rev-vdW-DF2 gives TaReSe3Te in P3m1, trigonal an E_form of -0.3 eV/atom.

MS2 gives HfZrCN in P4/mmm, tetragonal an E_form of -1.5 eV/atom.